## SrSc2Te4 (P2_1/m), Ag incorporated on the Sr sublattice (AgSr), substitution level 1/4
BEEF-vdW results
calculated largest spacing between adjacent energy levels near the Fermi level: 0.256 eV
calculated energy of the lowest unoccupied state relative to the highest occupied state: 0.000 eV

## Ca2AsH(100) slab (P4/nmm), slab thickness = 6.5 Å
PBEsol results
EA: 1.90 eV

## PtGaGe (F-43m), (110) surface, 4.2 Å film
r2SCAN results
density of states within about 0.2 eV of the Fermi energy: 0.362 states/eV per atom

## InGa5Sb3BiAs2 (Pm)
r2SCAN results
enthalpy of formation: -0.23 eV atom⁻¹

## AlSnS2 (I4/mcm)
LDA results
remark: without LO-TO splitting
highest phonon wavenumber at q = 0 (without LO–TO splitting): 484 cm⁻¹

## Au5In2Sb2 (P-3m1), (11-20) surface, 8.2 Å film
HISS results
remark: doubtful: it includes the strain energy of another functional's geometry
surface energy per unit area: 0.43 J/m2

## HgZnTe2 (C222), neutral Te on the Zn site (TeZn) (site 2 of 2), 24 atoms per supercell, pure elements as reference
LDA results
remark: doubtful: it includes the strain energy of another functional's geometry
defect formation enthalpy ΔHf: 1.93 eV

## CuZnBi(110) slab (F-43m), slab thickness = 10.9 Å
LDA results
work function φ: 4.55 eV

## Hf5Mn4Ga(110) slab (P4/mmm), slab thickness = 8.9 Å
BLYP results
remark: doubtful: it includes the strain energy of another functional's geometry
surface energy per unit area: 1.63 J/m2

## BaCaSb (P4/nmm), (100) surface, 12.3 Å film
vdW-DF3-opt1 results
work function φ: 2.90 eV

## Al6PAs5 (C222), neutral vacant Al site (VAl) (next to 4 As), supercell size: 48 atoms
r2SCAN+D3(BJ) results
total magnetization of the cell: 3 μB
maximum atom-resolved spin moment: 0.343 μB

## ZrBrCl, neutral vacant Zr site (VZr) in a sheet, 36 atoms per supercell, pure elements as reference
r2SCAN results
defect formation enthalpy ΔHf: 1.19 eV

## Sc2Ag2C(11-20) slab (R-3m), slab thickness = 9.7 Å
PBEsol results
surface energy per unit area: 1.39 J/m2

## Fe5CoNi4 (P4/mmm)
HSE06 results
calculated Eg: 0.00 eV

## Ga4N3As (Cm)
r2SCAN+SOC results
density of states within about 0.2 eV of the Fermi energy: 0.058 states/eV per atom

## ZrTeSe4 (P2/m), freestanding sheet, thickness of 2 layers
rev-vdW-DF2 results
cleavage energy Ecl: 0.31 J/m2